{"compound": "LiGaH3", "space_group": "P2_1/c", "method": "r2SCAN meta-GGA", "energy above hull [meV/atom]": 20, "cohesive energy [eV/atom]": 2.46, "density [g/cm³]": 2.26}